Task: estimate the r2SCAN result for rhombohedral AlCo3Ce2 [R-3m] (element: H).
Answer: mean binding energy of H in the voids 0.49 eV, swelling on filling with H 33.0 %, H atoms taken up per formula unit 6 and energy above rivals once filled with H 194 meV per atom

Task: estimate the PBEsol result for orthorhombic Cr2LiN3 [Imm2].
Answer: net moment 0.00 μB/atom